First-principles data

Ga$_5$Al$_2$N$_5$AsP (space group Cm, no. 8) | r2SCAN | density 5.058 g/cm³ | mean distance to the nearest neighbour 1.997 Å | lattice constant a 24.25 Å | lattice constant b 3.372 Å | lattice constant c 4.732 Å | β of the conventional cell 101.0 °
MoGe (space group P2$_1$3, no. 198) | r2SCAN | density of states within about 0.4 eV of the Fermi level 0.662 states/eV per atom
In$_5$GaAs$_4$Sb$_2$ (space group P3m1, no. 156), As-site Ge (site 1 of 4), 1 in 12 | HSE06 | theoretical gap between filled and empty levels 0.000 eV
Al$_6$C$_3$N$_2$ (space group R$\bar{3}$m, no. 166), C-site P (4-fold site), 1 in 12 | HSE06 | substitution energy 1.47 eV